First-principles data

Within B3LYP-D4/C-PCM, the second transition state in the aqueous oxidation of the Si-H bond of Si(SiH3)(OH)2-H (a cluster model of silicon) by H2O2 with HCl (3 further explicit waters, etchant at 1 mol/L, its parts already together, multistep oxidation; at this point: H-O forms, Si-H breaks, O-O breaks and 2 H transfers) is found to have an internuclear distance of the scissile Si–H bond to the leaving group of 1.560 Å and an imaginary frequency (absolute value) of 550 cm-1.
Within B3LYP-D4/C-PCM, the intermediate in the aqueous oxidation of the Si-H bond of Si(OH)-H on an edge of a ten-atom cage cut from silicon and capped with H, as on a (100) face (a cluster model of silicon) by H2O2 with F⁻ (3 further explicit waters, etchant at 1 mol/L, its parts already together, multistep oxidation; at this point: adduct) is found to have an internuclear distance of the scissile Si–H bond to the leaving group of 1.506 Å.
Within B3LYP-D4/C-PCM, the second transition state in the aqueous cleavage of the Si-H bond of Si(SiH3)3-H (a cluster model of silicon) by OH⁻ (1 further explicit water, etchant at 1 mol/L, associative path; at this point: Si-H breaks and H transfer) is found to have an internuclear distance of the scissile Si–H bond to the leaving group of 2.459 Å and an imaginary frequency (absolute value) of 193 cm-1.
Within B3LYP-D4/C-PCM, the third transition state in the aqueous cleavage of the Si-H bond of Si(SiH3)2(OH)-H (a cluster model of silicon) by water (helped by H3PO4) (3 further explicit waters, etchant at 1 mol/L, associative path; at this point: Si-H breaks and H transfer) is found to have an internuclear distance of the scissile Si–H bond to the leaving group of 1.802 Å and an imaginary frequency (absolute value) of 665 cm-1.
Within B3LYP-D4/C-PCM, the intermediate in the aqueous oxidation of the Si-H bond of SiH(GeH3)2-H (a cluster model of SiGe) by H2O2 with NH3 (3 further explicit waters, etchant at 1 mol/L, its parts already together, multistep oxidation; at this point: adduct) is found to have an internuclear distance of the scissile Si–H bond to the leaving group of 1.492 Å, a Si–O distance to the incoming group of 1.890 Å and an angle between the newly formed bond and the leaving-group bond of 91 degrees.
the reactant complex of the gas-phase oxidative addition Cu(hfac) + SiH2Cl2 → CuH(SiHCl2)(hfac) (singlet; hfac: hexafluoroacetylacetonate) was studied in ωB97X-D3(BJ), where its length of the Si–H bond that is cleaved in the reaction equals 1.47 Å, its MBO(Si–H) for the bond broken during the reaction equals 0.95, its Cu-Si bond distance (bond that forms during the reaction) equals 3.07 Å, its Mayer bond index of the Cu-Si bond that the reaction creates equals 0.06, its Cu-H bond distance (bond that forms during the reaction) equals 3.24 Å and its Mayer bond index of the Cu-H bond that the reaction creates equals 0.00.
Within B3LYP-D4/C-PCM, the second transition state in the aqueous cleavage of the Si-H bond of SiH(SiH3)(OH)-H (a cluster model of silicon) by HF2⁻ (3 further explicit waters, etchant at 1 mol/L, associative path; at this point: Si-H breaks and H transfer) is found to have an internuclear distance of the scissile Si–H bond to the leaving group of 1.800 Å and an imaginary frequency (absolute value) of 425 cm-1.
the ligand-exchange pathway from SiH2I2 + BCl3 to SiHClI2 + BHCl2 in the gas phase was studied in ωB97X-D3(BJ), where its first reactant's reacting Si–H bond length equals 1.48 Å, its Mayer bond index for the Si-H bond that reacts in the first reactant equals 0.94, its atomic charge of Si in the first reactant from Hirshfeld population analysis equals 0.24 e, its R_B–Cl (reacting bond in reactant 2) equals 1.74 Å, its Mayer's bond order for the reacting boron-chlorine bond in the second-listed reactant equals 1.33 and its charge on the boron centre in the second reactant by Hirshfeld partitioning equals 0.16 e.
Within B3LYP-D4/C-PCM, the transition state in the aqueous cleavage of the Si-H bond of SiH2(GeH3)-H (a cluster model of SiGe) by HF with H3O⁺ (3 further explicit waters, etchant at 1 mol/L, its parts already together, direct path with no adduct; at this point: Si-F forms, Si-H breaks and 3 H transfers) is found to have an internuclear distance of the scissile Si–H bond to the leaving group of 1.698 Å, an imaginary frequency (absolute value) of 923 cm-1, a silicon–fluorine separation along the forming bond of 1.806 Å and a bond angle between the attacking and departing groups of 178 degrees.
Within B3LYP-D4/C-PCM, the intermediate in the aqueous oxidation of the Si-H bond of SiH2(OH)-H by HO2⁻ (3 further explicit waters, etchant at 1 mol/L, multistep oxidation; at this point: adduct) is found to have an internuclear distance of the scissile Si–H bond to the leaving group of 1.493 Å.
the transition state of the gas-phase ligand exchange SiH(N(CH3)2)3 + SiH2Cl2 → SiCl(N(CH3)2)3 + SiH3Cl (singlet path) was studied in ωB97X-D3(BJ), where its Si-H distance (breaking bond) equals 1.87 Å, its Mayer bond order (MBO) of the Si–H bond being broken equals 0.28, its Si-Cl distance (breaking bond) equals 2.36 Å, its Mayer bond order (MBO) of the Si–Cl bond being broken equals 0.61, its interatomic distance R(Si-Cl) of the incipient bond equals 2.78 Å and its Mayer bond order of the incipient Si···Cl bond equals 0.35.
Within B3LYP-D4/C-PCM, the first transition state in the aqueous cleavage of the Si-H bond of SiH(SiH3)(OH)-H (a cluster model of silicon) by water (3 further explicit waters, in pure water, associative path; at this point: Si-O forms and 2 H transfers) is found to have an internuclear distance of the scissile Si–H bond to the leaving group of 1.564 Å, an imaginary frequency (absolute value) of 732 cm-1, a silicon–oxygen separation along the forming bond of 1.855 Å and a bond angle between the attacking and departing groups of 174 degrees.